First-principles data

r²SCAN+rVV10 gives a neutral O interstitial in BaMnPtO6 (P312) (27-atom cell) a net spin magnetic moment per cell of 5 μB and a highest spin magnetic moment among all atomic sites of 2.372 μB.
r²SCAN gives a neutral native cesium interstitial in CsCaN3O6 (R3, #146) (calculated in a cell of 44 atoms) a net spin magnetic moment per cell of 1 μB and a highest spin magnetic moment among all atomic sites of 0.077 μB.
optB88-vdW gives Ca substituting for Mg in Rb2MgMnF6 (P4/mmm) (1 in 4) (remark: not the ground state) a net spin magnetic moment per cell of 20 μB and a highest spin magnetic moment among all atomic sites of 4.598 μB.
GGA-PBEsol predicts that a neutral vacancy on the hydrogen sublattice in Fr2PdH6 (Fm-3m, #225) (calculated in a cell of 36 atoms) has a net spin magnetic moment per cell of 1 μB.